bare Cu(100), recoil ejection of Cu from the surface, kick along the outward normal to the Cu atom, which has 8 Cu-Cu bonds to the surface and is outermost, 1.01 nm² cell at 0 K | r²SCAN molecular dynamics (remark: not checked against measurements) | estimated residual outward kinetic energy of Cu after escape, for a recoil energy of 6.66 eV: 1.84 eV